{"compound": "K6GaBAs4", "space_group": "C2", "method": "r2SCAN meta-GGA", "directionally averaged hole effective mass (harmonic mean) [m_e]": 1.264}
{"compound": "FeN3O3Br", "space_group": "P6_3mc", "system": "at 2 GPa", "method": "r2SCAN+D3(BJ)", "remark": "doubtful", "directionally averaged hole effective mass (harmonic mean) [m_e]": 2.607}